| compound | symmetry | system | method | remark | result |
|---|---|---|---|---|---|
| wurtzite AlN | P63mc | Si on Al's site, in its lowest form at each charge | DFT (r2SCAN) | not checked against measurements | relaxation volume for q = +1, EF at the VBM -3.2 Å³; relaxation volume ΔV_rel of the +1 charge state, Fermi energy at the conduction band edge 3.5 Å³; rate of change of the formation energy with equibiaxial tensile strain in (001), charge +1, Fermi level at the top of the valence band 172 meV/%; formation energy change per unit tensile strain under [100] uniaxial stress, q = +1, EF at the valence band maximum 61 meV/% |
| β-NiAl | - | substitutional sulfur impurity at the nickel site | DFT (PBEsol) | not checked against measurements | relaxation volume ΔV_rel 6.6 Å³; slope of the defect formation energy versus biaxial strain in the (001) plane (tensile positive) -50 meV/%; strain coefficient of the formation energy for uniaxial stress along [100], tension positive -15 meV/% |
| diamond cubic Si | - | tantalum on a lattice site, lowest formation energy configuration for each q | DFT (r2SCAN) | - | Ω_rel at q = 0 9.9 Å³; minimum dE_f/dε over defect orientations for biaxial tensile strain in the (001) plane, charge state 0 -94 meV/%; biaxial strain coefficient of the defect formation energy ((001) plane, tensile positive), highest value over all orientations, charge state 0 -40 meV/%; strain derivative of the defect formation energy for uniaxial stress along [110] (tensile strain positive), charge state 0, minimum over defect orientations -44 meV/%; rate of change of the formation energy with uniaxial-stress tensile strain along [110], q = 0, highest value over orientations -19 meV/% |
| L12 Al3Sc | - | substitutional indium impurity at the aluminum site | DFT (PBEsol) | not checked against measurements | relaxation volume ΔV_rel 6.5 Å³; min. slope of formation energy vs. (001) in-plane biaxial tensile strain across orientational variants of the defect -65 meV/%; max. slope of formation energy vs. (001) in-plane biaxial tensile strain across orientational variants of the defect -54 meV/%; rate of change of the formation energy with uniaxial-stress tensile strain along [100], lowest value over orientations -27 meV/%; maximum ∂E_form/∂ε over orientations, uniaxial tension along [100] with lateral relaxation -18 meV/% |
| Ti | No. 194 | interstitial oxygen (O_{i}) diffusion, O in 4-fold Ti coordination at the rate-determining saddle point for three-dimensional diffusion | DFT (r2SCAN) | rough, from a coarse k-mesh | relaxation volume ΔV_rel 9.8 Å³ |
| 3C-SiC | F-43m | B on Si's site next to interstitial H, in its lowest form at each charge | DD-r²SCAN | not checked against measurements | Ω_rel at q = 0 -1.3 Å³; dE_f/dε for biaxial strain in the (001) plane, tension positive, q = 0 26 meV/%; strain derivative of the defect formation energy for uniaxial stress along [110] (tensile strain positive), charge state 0, minimum over defect orientations -46 meV/%; rate of change of the formation energy with uniaxial-stress tensile strain along [110], q = 0, highest value over orientations 73 meV/% |
| hexagonal La2O3 | - | substitutional titanium impurity at the lanthanum site neighboring a vacancy on the lanthanum sublattice, most stable configuration on the diffusion path | hybrid DFT (HSE06) | not checked against measurements | relaxation volume for q = -2, EF at the VBM 1.2 Å³; relaxation volume ΔV_rel of the -2 charge state, Fermi energy at the conduction band edge -0.5 Å³ |
| cubic Sc2O3 | No. 206 | substitutional nitrogen impurity at the oxygen site, lowest formation energy configuration for each q | hybrid DFT (HSE06) | not checked against measurements | relaxation volume for q = +2, EF at the VBM 5.5 Å³; relaxation volume ΔV_rel of the +2 charge state, Fermi energy at the conduction band edge 8.1 Å³ |
| rocksalt TiN | - | substitutional zinc impurity at the titanium site neighboring a vacancy on the titanium sublattice, most stable configuration on the diffusion path | RPBE | a rival form or path lies close; not checked against measurements | relaxation volume ΔV_rel -2.0 Å³ |
| zincblende Si0.5Ge0.5 | - | iron in an interstitial position, ordered alloy, lowest-energy configuration for each charge state | hybrid DFT (HSE06) | not checked against measurements | relaxation volume for q = +1, EF at the VBM 7.3 Å³; relaxation volume ΔV_rel of the +1 charge state, Fermi energy at the conduction band edge 4.5 Å³; rate of change of the formation energy with equibiaxial tensile strain in (001), charge +1, Fermi level at the top of the valence band -50 meV/%; lowest slope of formation energy vs. tensile strain among defect orientations, uniaxial stress along [110], charge +1, Fermi level at the valence band maximum -28 meV/%; formation energy change per unit tensile strain under [110] uniaxial stress, highest value over orientations, q = +1, EF at the valence band maximum -20 meV/% |
| anatase TiO2 | - | chlorine in an interstitial position, most stable configuration on the diffusion path | DFT (r2SCAN) | a rival form or path lies close; not checked against measurements | relaxation volume for q = +1, EF at the VBM 12.9 Å³; relaxation volume ΔV_rel of the +1 charge state, Fermi energy at the conduction band edge 12.4 Å³ |
| beta-Si3N4 | - | substitutional phosphorus impurity at the silicon site neighboring oxygen in an interstitial position, lowest formation energy configuration for each q | DD-r²SCAN | not checked against measurements | relaxation volume for q = -1, EF at the VBM 2.1 Å³; relaxation volume ΔV_rel of the -1 charge state, Fermi energy at the conduction band edge -0.2 Å³; rate of change of the formation energy with equibiaxial tensile strain in (001), charge -1, Fermi level at the top of the valence band -179 meV/%; lowest slope of formation energy vs. tensile strain among defect orientations, uniaxial stress along [100], charge -1, Fermi level at the valence band maximum -68 meV/%; formation energy change per unit tensile strain under [100] uniaxial stress, highest value over orientations, q = -1, EF at the valence band maximum -25 meV/% |
| monoclinic ZrO2 | - | substitutional cobalt impurity at the zirconium site, lowest formation energy configuration for each q | DFT (r2SCAN) | not checked against measurements | relaxation volume for q = -1, EF at the VBM -1.8 Å³; relaxation volume ΔV_rel of the -1 charge state, Fermi energy at the conduction band edge -1.9 Å³ |
| HfSiO4 | No. 141 | substitutional tin impurity at the hafnium site, lowest formation energy configuration for each q | DFT (r2SCAN) | not checked against measurements | Ω_rel at q = 0 -1.0 Å³; dE_f/dε for biaxial strain in the (001) plane, tension positive, q = 0 50 meV/%; strain derivative of the defect formation energy under uniaxial tension along [100], charge state 0 24 meV/% |
| diamond-cubic Ge | - | arsenic in an interstitial position, most stable configuration on the diffusion path | DFT (PBEsol) | a rival form or path lies close; the same calculation in r2SCAN missed its lab check | relaxation volume for q = +1, EF at the VBM 29.7 Å³; relaxation volume ΔV_rel of the +1 charge state, Fermi energy at the conduction band edge 36.7 Å³ |
| Mo5Si3 | No. 140 | silicon self-interstitial | DFT (r2SCAN) | - | relaxation volume V_rel calculated with a supercell of 192 lattice sites 16.9 Å³; minimum interatomic distance between the defect atom and Si 2.10 Å |